First-principles data

unsupported 6-cation-layer (001) slab cleaved from ferroelectric o-HfO2 (Pca21), ε_biaxial = -3%, 1 OH⁻(ads) on P+ and 1 H⁺(ads) on P− per cell of area 25 Å², polar axis ∥ [001] by HSE06 on r2SCAN+rVV10 geometries (remark: this method missed its lab check; sensitive to the arrangement of H; the k-mesh can miss a band edge) => bulk-referenced ionization potential of the positively polarized surface 7.49 eV, ionisation potential from the bulk valence band maximum at the negatively polarised face 8.02 eV
a free-standing (001) film of 6 cation layers cut from polar orthorhombic (Pca21) Hf0.5Zr0.5O2, polar axis c, Hf and Zr in alternate planes, 1×2 cell, with 3 × (OH⁻ added on the positive face and H⁺ added on the negative face) per 53 Å² cell by r2SCAN+rVV10 (remark: the same calculation in HSE06 missed its lab check; sensitive to the arrangement of H; the k-mesh can miss a band edge) => bulk-referenced ionization potential of the positively polarized surface 7.37 eV, ionisation potential from the bulk valence band maximum at the negatively polarised face 6.71 eV
a free-standing (111) film of 5 cation layers cut from polar orthorhombic (Pca21) ZrO2, polar axis c, in-plane lattice relaxed, with areas as cut, with 1 × (OH⁻ added on the positive face and H⁺ added on the negative face) per 46 Å² cell by r2SCAN+rVV10 (remark: not checked against measurements; sensitive to the arrangement of H; the k-mesh can miss a band edge) => ionization potential E_vac − E_VBM at the positively polarized surface 6.40 eV, ionization energy of the negative polar surface 6.43 eV, EA (positive polar face) 2.15 eV, electron affinity χ of the negatively poled surface 2.19 eV, calculated Eg (counting any surface states) 4.25 eV